First-principles data

At the r²SCAN level, Tl substituting for Au at the Σ7 (321)[-111] symmetric tilt grain boundary in fcc Au (one Tl atom per 0.32 nm² of boundary, pulled along its normal at 0 K with the lateral lattice held, 44-site bicrystal 5.1 Å across at its narrowest with boundaries 12 Å apart, strain counted from the clean bicrystal's length, tension positive) (remark: a rearranged structure's, as it has already given way in part) shows a normal traction at 9% strain of 4.7 GPa, a normal traction at 12% strain of 6.4 GPa, a normal traction at 13.5% strain of 6.8 GPa and a normal traction at 14.25% strain of 5.7 GPa. At the HSE06-D3//r2SCAN+rVV10 level, atomic N adsorbed on amorphous SiO2 with 4.1 F per nm² (adsorbate surface density 0.69 × 10¹⁸ m⁻²) (remark: not checked against measurements; distant slab atoms move, so it may depend on the cell's size; one small patch, and a learned potential made the glass; the surface is metastable, as it has a lower form; a bond of the surface opens) shows an E_slab+ads − E_slab − E_ads,free of -0.86 eV and an adsorption energy relative to ½ N2 of 4.05 eV.